{"compound": "LaAgSe2", "space_group": "P2_1/c, #14", "system": "(11-1) slab", "method": "r2SCAN meta-GGA", "surface formation energy [J/m²]": 0.5}
{"compound": "Ag2HgSnTeS3", "space_group": "P1, #1", "system": "(101) slab", "method": "r2SCAN meta-GGA", "surface formation energy [J/m²]": 0.2}